According to a mean-field microkinetic model on RPBE//rev-vdW-DF2 (worse than guessing on published processes), thermal (plasma-free) ALD of Mo on Mo(110), MoOF4 + CH3CH2OH chemistry (doses: 10 Pa for 2 s then 100 Pa for 10 s, with 5 s purges) (remark: this model missed its lab check; saturation is unsure, as dense layers rebuild the surface; no growth of Mo; that may be false, as this functional puts deposition too far uphill) has a net areal density of Mo atoms added per cycle at 100 °C of 0.00 atoms/nm², a net areal density of Mo atoms added per cycle at 200 °C of 0.00 atoms/nm² and a net areal density of Mo atoms added per cycle at 300 °C of 0.00 atoms/nm².